ZnO (P63mc) with Mo on 6.25% of the Zn sites (2.6×10²¹ cm⁻³), periodic array of neutral dopants, at the undoped r2SCAN lattice, site symmetry m, no spin-orbit coupling by HSE06 on r²SCAN geometries (remark: not checked against measurements; another form is close in energy, and other methods may prefer it; unreliable, as the coarse k-mesh may polarize the carriers falsely) => magnetic moment per dopant 3.13 μB, magnetic moment on Mo 2.39 μB, magnetic moment on Mo's neighbors 0.18 μB
1.3×10²¹ cm⁻³ Be-doped SiC (polytype 4H, P63mc, Si-site dopant fraction 2.78%), periodic array of neutral dopants, site beside 4 C (hexagonal), at the undoped r2SCAN lattice, site symmetry 3m, no spin-orbit coupling by HSE06 on r²SCAN geometries (remark: not checked against measurements; another form is close in energy, and other methods may prefer it; unreliable, as the coarse k-mesh may polarize the carriers falsely; its carriers are neither clearly free nor bound) => magnetic moment per dopant 0.50 μB, magnetic moment on Be 0.04 μB, magnetic moment on Be's neighbors 0.25 μB
MgZnO2 (Pmc21) with Ce on 12.5% of the Zn sites (2.6×10²¹ cm⁻³), ordered alloy, periodic array of neutral dopants, at the undoped r2SCAN lattice, no spin-orbit coupling by DFT (r2SCAN) (remark: not checked against measurements; dopant states pin the Fermi level, so the carrier count is an estimate) => magnetic moment per dopant 1.15 μB, magnetic moment on Ce 0.94 μB, magnetic moment on Ce's neighbors -0.04 μB
rutile GeO₂:W (P42/mnm) with W_Ge on 4.17% of Ge sites, 1.5×10²¹ cm⁻³, periodic array of neutral dopants, at the undoped r2SCAN lattice, site symmetry mmm, no spin-orbit coupling by TASK on r²SCAN geometries (remark: not checked against measurements; another form is close in energy, and other methods may prefer it) => magnetic moment per dopant 2 μB, magnetic moment on W 1.65 μB, magnetic moment on W's neighbors -0.08 μB
3C-SiC (space group F-43m) doped with 1.5×10²¹ cm⁻³ Be occupying 3.12% of the Si sites, periodic array of neutral dopants, at the undoped r2SCAN lattice, site symmetry 3m, no spin-orbit coupling by TASK on r²SCAN geometries (remark: not checked against measurements; another form is close in energy, and other methods may prefer it; its carriers are neither clearly free nor bound) => magnetic moment per dopant 0.96 μB, magnetic moment on Be 0.03 μB, magnetic moment on Be's neighbors 0.40 μB
cubic ZnS (F-43m) containing 1.6×10²¹ cm⁻³ substitutional In on Zn sites (6.25% site fraction), periodic array of neutral dopants, at the undoped r2SCAN lattice, no spin-orbit coupling by DFT (r2SCAN) (remark: not checked against measurements; its carriers are neither clearly free nor bound) => magnetic moment per dopant 0.94 μB, magnetic moment on In 0.31 μB, magnetic moment on In's neighbors 0.37 μB
Re-substituted ZnO (P63mc, Zn-site dopant fraction 2.78%, dopant concentration 1.2×10²¹ cm⁻³), periodic array of neutral dopants, at the undoped r2SCAN lattice, site symmetry 1, no spin-orbit coupling by HSE06 on r²SCAN geometries (remark: not checked against measurements; another form is close in energy, and other methods may prefer it) => magnetic moment per dopant 3 μB, magnetic moment on Re 2.32 μB, magnetic moment on Re's neighbors 0.27 μB
α-phase Ga₂O₃ (space group R-3c) with 6.25% of the Ga atoms replaced by Ti (2.6×10²¹ cm⁻³), periodic array of neutral dopants, at the undoped r2SCAN lattice, site symmetry 1, no spin-orbit coupling by LAK on r²SCAN geometries (remark: not checked against measurements; another form is close in energy, and other methods may prefer it) => magnetic moment per dopant 1 μB, magnetic moment on Ti 0.88 μB, magnetic moment on Ti's neighbors -0.01 μB